DFT results

GaRhLi2 in F-43m, cubic; r2SCAN + spin-orbit coupling + Boltzmann transport (remark: the same calculation in r2SCAN missed its lab check); electron mean free path λ at 295 K, from the ρλ product and the phonon-limited resistivity: 11.5 nm; current-weighted average mean free path of electrons at 295 K: 12.0 nm